Compound  Case  Method  Remark  Relative energy of the substitutional Mo–vacancy pair on Rh sites, referenced to the most stable Mo state there [eV]
Mo diffusion along the Rh(111)/Ti-terminated TiN(111) coincidence interface  matched at 16:13 surface cells, rotated by 13.9°, TiN strained by -0.4% and -0.4%  RPBE  the same calculation in r2SCAN missed its lab check; an idealized interface; metastable, as the host can rebuild around the defect  1.22